First-principles data

DFT (LDA) run on monoclinic N3NbTi2 (C2/m), +1.2% shear, axes [010] and [100] finished: average nearest-neighbour interatomic distance = 2.093 angstrom, shortest N–X distance (X in the first shell) = 2.069 angstrom, maximum first-shell N–neighbour separation r_max = 2.157 angstrom